compound & symmetry & method & electronic permittivity by r2SCAN \\
\hline
Tl$_{2}$(C$_{3}$H$_{6}$)(B$_{12}$H$_{12}$) & R3, no. 146 & DFT-r2SCAN & 3.46 \\
Cu$_{4}$TiSe$_{4}$ & P$\bar{4}$3m, no. 215 & DFT-r2SCAN & 9.61 \\
C$_{2}$H & R$\bar{3}$m, no. 166 & DFT-r2SCAN & 4.11 \\
Ag3MoO3F3 & R3 & DFT-r2SCAN & 4.38 \\
CsYCdSe$_{3}$ & Cmcm, no. 63 & DFT-r2SCAN & 5.09 \\
smithsonite (zinc(II) carbonate) & R$\bar{3}$c, no. 167 & DFT-r2SCAN & 3.21 \\
Li$_{4}$HfTiN$_{4}$ & P2/m, no. 10 & DFT-r2SCAN & 7.70 \\
Ag$_{3}$TeSe$_{3}$Cl & R3m, no. 160 & DFT-r2SCAN & 7.04 \\
K4CdP2 & R-3m & DFT-r2SCAN & 4.46 \\
zinc platinocyanide & P$\bar{4}$2m, no. 111 & DFT-r2SCAN & 3.25 \\
BaSb2S4 & Imm2 & DFT-r2SCAN & 12.34 \\
Ca6SiN2Se & Cmmm & DFT-r2SCAN & 8.45 \\
massicot (plumbous oxide) & - & DFT-r2SCAN & 6.19 \\
NaNbO2 & P63/mmc & DFT-r2SCAN & 7.70 \\
NaAg$_{2}$PS$_{4}$ & I$\bar{4}$2m, no. 121 & DFT-r2SCAN & 5.31 \\
SnAs$_{2}$S & Pmn2$_{1}$, no. 31 & DFT-r2SCAN & 14.41 \\